DFT results

[r²SCAN on HSE06 geometries] wurtzite GaN [P63mc], Fe on Ga's site next to Li on Ga's site, charge -1, spin 3, about Cs symmetry, nucleus: Ga with 4 N at 1.90 to 1.98 Å, 3.15 Å from the atom with the most spin, mean of 2 alike (remark: a state with opposed spins is lower; not HSE06's ground state): e²qQ/h for ⁶⁹Ga = -14.0 MHz, spin-up minus spin-down electron count in the atom's Voronoi cell = 0.019 electrons